Computed values

crystal  theory  Co-P distance in the transition state (breaking bond) [Å]  magnitude of the transition state's imaginary frequency (rigid slab) [cm-1]  net Bader charge on the adsorbate in the transition state [e]  zero-point correction to the forward barrier [eV]
breakdown of CoH(PF3)3 already adsorbed on cobalt (0001) into CoH(PF3)2* and PF3*  rev-vdW-DF2  2.62  67  -0.59  -0.03